Calculated properties

RPBE-D3//r2SCAN+rVV10 predicts that Br2 on clean Si(100)-p(2×2) with buckled dimers (coverage 0.85 per nm², reacted: split into 2 × Br (on Si), 1 Br-Br bond opened) (remark: the same calculation in r2SCAN+rVV10 missed its lab check) has a reaction energy for chemisorption from the gas, with reaction at the surface (negative = exothermic) of -4.45 eV.

RPBE-D3//r2SCAN+rVV10 predicts that SiMe3(NEt2) adsorbed on bare α-MoO3(010) (coverage 0.77 per nm², reacted: its Si on 1 O, rearranged, and in the adsorbate 1 Si-C bond opened and 1 C-N bond formed) (remark: not checked against measurements; electrons probably enter the slab's conduction band, so it's sensitive to the cell and method; other products may be lower) has a reaction energy for chemisorption from the gas, with reaction at the surface (negative = exothermic) of -1.95 eV.

r2SCAN+rVV10 predicts that SiMe3(OEt) adsorbed on bare monoclinic WO3(001) (coverage 0.92 per nm², reacted: split into SiC4H11O (on O) and CH3O (with O from the surface, unbound), 1 Si-C bond opened) (remark: not checked against measurements; electrons probably enter the slab's conduction band, so it's sensitive to the cell and method; other products may be lower) has a reaction energy for chemisorption from the gas, with reaction at the surface (negative = exothermic) of -1.29 eV.

r2SCAN+rVV10 gives HF adsorbed on hydroxylated tetragonal SrTiO3(001), SrO-terminated, with 3.3 OH bridging two Sr and 3.3 lattice OH per nm² (coverage 0.83 per nm², reacted: split into F (on Sr) and H (on O), 1 F-H bond opened) (remark: not checked against measurements; the real surface's reconstruction is left out; the surface is metastable, as it has a lower form) a reaction energy for chemisorption from the gas, with reaction at the surface (negative = exothermic) of -1.93 eV.

HSE06-D3//r2SCAN+rVV10 gives SiCl4 on bare germanium(111), (2×2) with adatoms and rest atoms (coverage 0.60 per nm², reacted: split into SiCl3 (on Ge) and Cl (on Ge), 1 Si-Cl bond opened) (remark: the same calculation in r2SCAN+rVV10 missed its lab check; other products may be lower) a reaction energy for chemisorption from the gas, with reaction at the surface (negative = exothermic) of -1.87 eV.

r2SCAN+rVV10 gives Mo(NtBu)2(NMe2)2 adsorbed on bare Mo(110) (coverage 0.65 per nm², reacted: split into MoC10H24N3 (on Mo) and C2H6N (on Mo), 1 Mo-N bond opened) (remark: this method missed its lab check; other products may be lower) a reaction energy for chemisorption from the gas, with reaction at the surface (negative = exothermic) of -5.98 eV.

rev-vdW-DF2 predicts that ethanethiol on the clean Ni(111) surface (coverage 1.20 per nm², reacted: split into C2H5S (on Ni) and H (on Ni), 1 S-H bond opened) (remark: the same calculation in r2SCAN+rVV10 missed its lab check; other products may be lower) has a reaction energy for chemisorption from the gas, with reaction at the surface (negative = exothermic) of -2.34 eV.

HSE06-D3//r2SCAN+rVV10 predicts that MoO2Cl2 adsorbate on a clean GaN(10-10) substrate (coverage 1.01 per nm², reacted: split into MoO2Cl (on Ga and N) and Cl (on Ga), 1 Mo-Cl bond opened) (remark: not checked against measurements; other products may be lower) has a reaction energy for chemisorption from the gas, with reaction at the surface (negative = exothermic) of -3.87 eV.

rev-vdW-DF2//r2SCAN+rVV10 predicts that BuSH adsorbed on hydroxylated monoclinic ZrO2(-111), with 4.5 bridging OH per nm² (coverage 0.75 per nm², reacted: split into C4H9S (on Zr) and H (on O), 1 S-H bond opened) (remark: not checked against measurements; other products may be lower) has a reaction energy for chemisorption from the gas, with reaction at the surface (negative = exothermic) of -1.10 eV.

rev-vdW-DF2//r2SCAN+rVV10 gives Ta(NMe2)5 adsorbed on amorphous Al2O3 with 7.2 OH per nm² (coverage 0.45 per nm², reacted: TaC10H31N5 (with H from the surface, on O)) (remark: not checked against measurements; one small patch, and a learned potential made the glass; the surface is metastable, as it has a lower form; other products may be lower) a reaction energy for chemisorption from the gas, with reaction at the surface (negative = exothermic) of -1.63 eV.

rev-vdW-DF2//r2SCAN+rVV10 gives the F2 adsorption complex on OH-covered amorphous InGaZnO4, with 6.9 OH groups/nm² (coverage 0.86 per nm², reacted: split into F (on Ga and Zn) and F (on Ga), 1 F-F bond opened) (remark: not checked against measurements; one small patch, and a learned potential made the glass; the surface is metastable, as it has a lower form) a reaction energy for chemisorption from the gas, with reaction at the surface (negative = exothermic) of -3.47 eV.

ωB97M-V//r2SCAN+rVV10 gives XeF2 on the (101) face of low-cristobalite SiO2 bearing 4.9 single silanol groups per nm² (coverage 0.61 per nm², reacted: split into XeOHF (with OH from the surface, unbound) and F (on Si), 1 Xe-F bond opened) (remark: the same calculation in r2SCAN+rVV10 missed its lab check; other products may be lower) a reaction energy for chemisorption from the gas, with reaction at the surface (negative = exothermic) of -0.72 eV.